{"compound": "ScTiZn", "space_group": "P4/nmm", "method": "r²SCAN+SOC", "calculated band gap [eV]": 0.00}
{"compound": "Li₆YLuAs₄", "space_group": "C2/m, monoclinic", "system": "+3% biaxial strain in the (100) plane", "method": "r2SCAN", "remark": "without LO-TO splitting", "highest zone-center phonon [cm-1]": 433}
{"compound": "CsCl-type CoGa", "method": "MS-PBEl", "calculated band gap [eV]": 0.00}
{"compound": "hexagonal Fe₃Sn", "system": "+1% uniaxial strain along [1-100]", "method": "r²SCAN+rVV10", "calculated band gap [eV]": 0.00}